First-principles data

Compound & Space group & Functional & Result \\
\hline
monoclinic Tl4USe4 & C2/m, No. 12 & r2SCAN+rVV10 & n(Tl 6s) per atom summed over filled states 1.8; VBM-referenced center of mass of the occupied Tl 6s partial DOS -5.08 eV; n(Tl 6p) per atom summed over filled states 1.1; n(U 6d) per atom summed over filled states 2.3; n(U 5f) per atom summed over filled states 2.9; VBM-referenced center of mass of the occupied U 5f partial DOS -0.80 eV \\
monoclinic Ba5Si2N6 & C2/c, No. 15 & DFT (r2SCAN) & EFG Vzz (Si) 3.05 ×10²¹ V/m²; EFG asymmetry parameter η at the Si site 0.53 \\